With HSE06+SOC, we obtain for the interface of InAlN (In fraction 0.1875) with GaN, (0001) orientation, at the in-plane lattice constant of GaN a CBO (GaN relative to In0.1875Al0.8125N) of -0.311 eV, a calculated bandgap of In0.1875Al0.8125N of 3.67 eV and a calculated bandgap of GaN of 3.22 eV. With r2SCAN+rVV10, we obtain for P-4m2 CdZnTe2(100) [zincblende (110)] on Pnma Sb2S3(100) a separation work of 0.208 J/m², a d_min (film–substrate) of 2.78 angstrom and a dipole-induced potential shift at the interface of 0.227 eV.